DFT results

transition-state theory on HSE06-D3(BJ)//r2SCAN+rVV10 predicts that tetrakis(tert-butoxo)hafnium adsorbed on a full inhibitor layer of (dimethylamino)trimethylsilane (bound by SiMe3(NMe2) + H* → SiC3H9* + C2H7N; 2.5 per nm²), less one molecule per cell, on amorphous HfO2 film surface with an areal OH density of 6.7/nm² (lateral cell area: 1.19 nm²) (remark: not checked against measurements; crowded by its periodic images; one patch of a glass that a learned potential made; with estimated vibrations) has an Arrhenius activation energy of molecular desorption at 250 °C of 1.34 eV, a lg(k_des/s⁻¹), molecular desorption, T = 150 °C of 4.8, a lg(k_des/s⁻¹), molecular desorption, T = 250 °C of 7.9 and a lg(k_des/s⁻¹), molecular desorption, T = 350 °C of 9.9.

transition-state theory on r2SCAN+rVV10 predicts that tricarbonyl(2,3-dimethylbutadiene)ruthenium adsorbed on a full inhibitor layer of butanal (bound by butanal → C4H7O* + ½ H2; 3.8 per nm²), less one molecule per cell, on bare Ru(0001) (1.57 nm² cell) (remark: not checked against measurements; it binds more strongly between the inhibitors; with estimated vibrations) has an Arrhenius activation energy of molecular desorption at 250 °C of 1.18 eV, a log10 of the frequency factor for molecular desorption in s⁻¹ at 250 °C of 19.8, a lg(k_des/s⁻¹), molecular desorption, T = 150 °C of 5.7, a lg(k_des/s⁻¹), molecular desorption, T = 250 °C of 8.4 and a lg(k_des/s⁻¹), molecular desorption, T = 350 °C of 10.2.

transition-state theory on ωB97M-V//r2SCAN+rVV10 predicts that (ethylcyclopentadienyl)(pyrrolyl)ruthenium adsorbed on NH2/NH-terminated amorphous Si3N4 (4.3 NH2/nm², 4.3 NH/nm²) (lateral cell area: 1.16 nm²) (remark: not checked against measurements; one patch of a glass that a learned potential made; the slab has a lower form) has an Arrhenius activation energy of molecular desorption at 250 °C of 0.94 eV, a lg(k_des/s⁻¹), molecular desorption, T = 150 °C of 6.7, a lg(k_des/s⁻¹), molecular desorption, T = 250 °C of 8.9, a lg(k_des/s⁻¹), molecular desorption, T = 350 °C of 10.3 and a lg(k_des/s⁻¹), molecular desorption, T = 450 °C of 11.3.

transition-state theory on optB88-vdW//r2SCAN+rVV10 predicts that MoF6 adsorbed on disordered RuO2 layer on Ru(0001), with 3.8 OH per nm² (a model of ruthenium's native oxide) (1.57 nm² cell) (remark: not checked against measurements; a structure isn't fully relaxed; its electronic state is in doubt; one patch of a glass that a learned potential made; the reference surface relaxed to a lower form) has an Arrhenius activation energy of molecular desorption at 250 °C of 1.26 eV, a lg(k_des/s⁻¹), molecular desorption, T = 150 °C of 2.2, a lg(k_des/s⁻¹), molecular desorption, T = 250 °C of 5.1, a lg(k_des/s⁻¹), molecular desorption, T = 350 °C of 7.0 and a lg(k_des/s⁻¹), molecular desorption, T = 450 °C of 8.4.

transition-state theory on rev-vdW-DF2//r2SCAN+rVV10 gives MoO2Cl2 adsorbed on a full inhibitor layer of (dimethylamino)trimethylsilane (bound by SiMe3(NMe2) → SiC5H14N* + ½ H2; 2.0 per nm²) on clean Mo(110) surface (lateral cell area: 1.54 nm²) (remark: not checked against measurements; with estimated vibrations) an Arrhenius activation energy of molecular desorption at 400 °C of 1.39 eV, a lg(k_des/s⁻¹), molecular desorption, T = 250 °C of 4.7, a lg(k_des/s⁻¹), molecular desorption, T = 400 °C of 7.8 and a lg(k_des/s⁻¹), molecular desorption, T = 550 °C of 9.6.

transition-state theory on optB88-vdW//r2SCAN+rVV10 gives MoCl5 adsorbed on a full inhibitor layer of pyrrole (bound by pyrrole → C4H4N* + ½ H2; 3.9 per nm²) on TiN (100), bare (lateral cell area: 1.78 nm²) (remark: not checked against measurements; with estimated vibrations) an Arrhenius activation energy of molecular desorption at 400 °C of 1.89 eV, a lg(k_des/s⁻¹), molecular desorption, T = 250 °C of 1.1, a lg(k_des/s⁻¹), molecular desorption, T = 400 °C of 5.1 and a lg(k_des/s⁻¹), molecular desorption, T = 550 °C of 7.7.

transition-state theory on r2SCAN+rVV10 predicts that bis(ethylcyclopentadienyl)ruthenium adsorbed on a full inhibitor layer of bis(dimethylamino)dimethylsilane (bound by SiMe2(NMe2)2 + H* → SiC4H12N* + C2H7N; 1.8 per nm²), less one molecule per cell, on amorphous Al2O3 film surface with an areal OH density of 7.2/nm² (lateral cell area: 1.11 nm²) (remark: not checked against measurements; one patch of a glass that a learned potential made; the slab has a lower form; with estimated vibrations) has an Arrhenius activation energy of molecular desorption at 250 °C of 1.06 eV, a log10 of the frequency factor for molecular desorption in s⁻¹ at 250 °C of 18.2, a lg(k_des/s⁻¹), molecular desorption, T = 150 °C of 5.6, a lg(k_des/s⁻¹), molecular desorption, T = 250 °C of 8.0 and a lg(k_des/s⁻¹), molecular desorption, T = 350 °C of 9.6.

transition-state theory on HSE06-D3(BJ)//r2SCAN+rVV10 predicts that tetraisopropoxohafnium adsorbed on a full inhibitor layer of acetic acid (bound by AcOH + OH* → C2H3O2* + H2O; 3.4 per nm²) on amorphous SiO2 film surface with an areal OH density of 4.1/nm² (lateral cell area: 1.45 nm²) (remark: not checked against measurements; one patch of a glass that a learned potential made; the slab has a lower form; with estimated vibrations) has an Arrhenius activation energy of molecular desorption at 250 °C of 1.37 eV, a lg(k_des/s⁻¹), molecular desorption, T = 150 °C of 6.8, a lg(k_des/s⁻¹), molecular desorption, T = 250 °C of 9.9 and a lg(k_des/s⁻¹), molecular desorption, T = 350 °C of 12.0.